Computed values

Calculations on Ge₆Lu₄Rh₇(211) surface (Im3̄m) with DFT (r2SCAN) yield a surface energy σ of 1.75 J m-2.